| Crystal | Space group | System | Method | Remark | Result |
|---|---|---|---|---|---|
| diamond cubic Si | Fd-3m, No. 227 | C–H complex (C_i–H_i), charge +1, Cs symmetry, local vibrational mode: the 2nd highest of 7, a bend or wag of H across its bond to C | r2SCAN meta-GGA | - | KE(defect H)/KE(mode) 0.94; KE(defect C)/KE(mode) 0.06; vibration angle of the defect's H atom from a ⟨110⟩ direction 0 degrees |
| amorphous WO3 with 4.1 × 10¹⁴ OH/cm² (model of W native oxide) | - | full inhibitor layer of butanethiol (bound by BuSH + OH* → C4H9S* + H2O), 1.46 nm² supercell, coverage of 4.1 molecules/nm² | r²SCAN+rVV10 | this method missed its lab check on layers' densities and losses; one patch of a glass that a learned potential made; the full layer is unfavourable at 200 °C and 100 Pa; this layer may not form | total reaction energy of the layer divided by its number of molecules 0.17 eV; adsorption reaction energy of the weakest-bound molecule in the layer (negative = exothermic) 0.37 eV |
| structurally rearranged model of a-Si3N4 with F and NH species | - | one impact of a neutral 25 eV Ar atom, incident along the normal, on a line that passes 0.33 Å from H 1.0 Å below the top and 0.78 Å from N 1.8 Å below the top, slab at 0 K | r²SCAN molecular dynamics | the total energy wasn't well conserved; one trajectory, not a mean; a learned potential made the glass | peak recoil kinetic energy of any single Si atom in the slab 1.90 eV; peak recoil kinetic energy of any single N atom in the slab 5.47 eV; peak recoil kinetic energy of any single F atom in the slab 1.63 eV; peak recoil kinetic energy of any single H atom in the slab 3.04 eV |
| clean (0001) surface of ruthenium | - | (cyclopentadienyl)tris(dimethylamido)hafnium adsorbed on a full inhibitor layer of methanesulfonic acid (bound by MeSO3H → CH3SO3* + ½ H2; 5.7 per nm²), A = 1.57 nm², P = 10 Pa | transition-state theory on optB88-vdW//r²SCAN+rVV10 | not checked against measurements; with estimated vibrations | log10(θ) at adsorption-desorption equilibrium for the intact molecule, 250 °C, reactions ignored -7.3 |